Simulation summary

Compound; Space group; Theory; Atomic volume [A^3/atom]
Al2ScYN4; P2/m; PBEsol; 10.5
Y2CuGa8; P4/mmm; PET-OMat-S (machine-learned potential); 19.0